Calculated properties

| compound | symmetry | functional | remark | mixing enthalpy with respect to R-3 SrMg2As2O8 and R-3 SrCd2As2O8 [meV per atom] |
|---|---|---|---|---|
| As2CdMgO8Sr | R3 | SevenNet-l3i5 (machine-learned potential) | doubtful: the cell and its end members may not have kept one structure | 16.21 |